DFT results

Crystal & Space group & Functional & a [angstrom] & Density ρ [g/cm³] & Nearest-neighbor distance averaged over all atoms [angstrom] & Shortest Li nearest-neighbour distance [angstrom] & Longest Li bond length in the first coordination shell [angstrom] \\
\hline
Cd2LiGe & F-43m & DFT (r2SCAN) & 6.782 & 6.482 & 2.937 & 2.937 & 2.937 \\